First-principles data

With r2SCAN+rVV10, we obtain for the neutral oxygen interstitial in Mg3Zn5S5Te3 (P3m1) (48-atom host supercell, chemical potentials taken from the elemental phases) (remark: doubtful: it includes the strain energy of another functional's geometry) a formation energy E_f of -2.16 eV.
Calculations on ordered CaMg1.5Zn0.5 (P6_3/mmc) with r²SCAN yield a density of states within about 0.4 eV of the Fermi energy of 0.540 states/eV per atom.
With PET-OMat-S (machine-learned potential), we obtain for Y substituting for Zr (site 1 of 4) in Zr5Te6 (P-3m1) (1 in 15) a substitutional energy of -0.48 eV.
With PBEsol, we obtain for BaMg5Pt2 (Immm) a V/N of 23.0 Å^3/atom.
With r²SCAN, we obtain for the (0001) Mg2PtSn surface (P6_3/mmc) (film 16.9 angstroms in thickness) a work function of 2.61 eV.
With HISS, we obtain for neutral copper on the zirconium site in ZrNi4Cu (F-43m) (supercell size: 24 atoms) a density of states within about 0.4 eV of the Fermi energy of 0.493 states/eV per atom.
With HSE06, we obtain for MgHg2S3 (Cmc2_1) a calculated band gap of 1.73 eV.
Calculations on SrAgAlGa5 (P4mm) with PET-OMAD-S (machine-learned potential) (remark: doubtful: the cell and its end members may not have kept one structure) yield a SrAgAl6–SrAgGa6 mixing energy (P4/mmm endmembers as reference) of 15.67 meV/atom.
With EAM (force field), we obtain for ZrTiAg (I4mm) a Voigt–Reuss–Hill shear modulus of 28.18 GPa, a polycrystalline Young's modulus (Hill) of 77.44 GPa, a c11 of 153.1 GPa, a c12 of 67.83 GPa, a c13 of 96.25 GPa and a c33 of 104.7 GPa.
Calculations on Al5N4P (Imm2) with r²SCAN yield a density of states within about 0.4 eV of the Fermi energy of 0.037 states/eV per atom.
Calculations on K3Rb5Pd4S4Se4 (P1) with r²SCAN yield an average distance from K to its 11 nearest neighbors of 3.509 Å.
With HSE06, we obtain for gallium at the indium position in Sc3Ni8In (R3m) (substitution level 1/4) a density of states within about 0.4 eV of the Fermi energy of 0.553 states/eV per atom.
Calculations on sulfur at the phosphorus position (5-fold site) in Ca2Ni4ZnP3 (C222) (substitution level 1/9) with HSE06 (remark: doubtful: it includes the strain energy of another functional's geometry) yield a substitutional energy of -0.20 eV.
With r²SCAN, we obtain for a neutral vacant hydrogen site (12-fold site) in Ba2CdH6 (I4/mmm) (supercell size: 45 atoms) an average outward displacement of the defect's nearest neighbors of -0.018 Å and a maximum host-atom displacement of 0.084 Å.
Calculations on the (0001) Pd3Se2 surface (R32) (film 13.0 angstroms in thickness) with HSE06 yield a work function of 5.42 eV.
Calculations on the neutral nitrogen interstitial in MgHf3Pd4 (P4/mmm) (32-atom host supercell, chemical potentials taken from the elemental phases) with BEEF-vdW (remark: doubtful: it includes the strain energy of another functional's geometry) yield a formation energy E_f of -1.30 eV.
With PBEsol, we obtain for Sr2GdRuO6 (P2_1/c) (remark: not the ground state) a calculated highest occupied to lowest unoccupied eigenvalue gap of 0.157 eV.
With PBEsol, we obtain for a neutral vacant francium site in FrHClBr (Pm) (supercell size: 32 atoms) a calculated max. energy gap near E_F of 4.577 eV and a calculated highest occupied to lowest unoccupied eigenvalue gap of 0.000 eV.
With PBEsol, we obtain for a neutral vacant strontium site in Sr2Au4GaAl3 (P-4m2) (30-atom host supercell, chemical potentials taken from the elemental phases) a formation energy E_f of 3.42 eV.
Calculations on Ca substituting for La in fergusonite LaNbO4 (C2/c) (1 in 4) with r²SCAN yield an a-axis lattice constant of 7.320 Å, a b lattice parameter of 11.43 Å, a length of lattice vector c of 5.175 Å, a mean dopant–neighbour distance over the 8 closest atoms of 2.483 Å and a ΔV_atom/V_atom of -1.780 %.
Calculations on zinc at the manganese position in A-site-ordered perovskite YMn3Al4O12 (substitution level 1/6) with LDA+U (remark: not the ground state; doubtful) yield a total spin magnetic moment of the cell of 19 μB.
With PBEsol, we obtain for YCuSb2 (P4/nmm) a formation energy per atom of -0.68 eV/atom.
Calculations on the (110) BaCu4P2 surface (C2/m) (film 11.4 angstroms in thickness) with HSEsol+SOC yield a density of states within about 0.2 eV of the Fermi energy of 0.236 states/eV per atom.
Calculations on the (110) ordered Ta2W0.5Mo0.5 surface (P4/mmm) (film 9.1 angstroms in thickness) with EAM (force field) yield a γ_surf of 2.09 J m⁻².